First-principles data

DFT (r2SCAN) gives the H_i–P_Cu defect pair in Cu (copper) in Fm-3m (108-site supercell, pair distance 2.39 Å, no shared host neighbors, H coordinated to 5 Cu) (remark: not checked against measurements) a binding energy E_b (positive values indicate an attractive interaction) of -0.303 eV.